Formula & Space group & Case & Method & Remark & Result & observed \\
\hline
H4SnP2F2 & C2/m & -2% biaxial strain in the (001) plane & rVV10 & without LO-TO splitting & top optical phonon 2402 cm-1 & - \\
nitrogen (N) & P6$_3$/mmc, #194 & at 1.5 GPa & HSE06+BSE & - & binding energy of the lowest direct exciton 5.356 eV; energy of the lowest bright exciton 7.271 eV; refractive index at 589 nm with excitons 1.454 & N2 (solid) at ambient pressure: refractive index = 1.22 (4 K) \\
Sn$_2$GeSi$_9$ & P3m1, #156 & - & DFT-HSE06 & - & volume 22.5 Å³/atom & - \\
Nb$_2$WSi$_6$ & C222, #21 & - & WC & - & density of states within about 0.2 eV of the Fermi level 0.332 states/eV per atom & - \\